We ran DFT (PBE) on tetragonal In2AsN (P-4m2) and found that its density is 5.982 g/cm^3, its average nearest-neighbor distance ⟨dNN⟩ is 2.360 Å, its As–neighbour distance averaged over the 4 closest atoms is 2.604 Å and its N–neighbour distance averaged over the 4 closest atoms is 2.278 Å.
When SrAl3Ga (I-4m2) is calculated with DFT (PBE), the density is 3.521 g/cm^3, the average nearest-neighbor distance ⟨dNN⟩ is 2.808 Å, the a is 4.496 Å, the c is 11.12 Å, the Al–neighbour distance averaged over the 4 closest atoms is 2.675 Å and the Ga–neighbour distance averaged over the 4 closest atoms is 2.688 Å.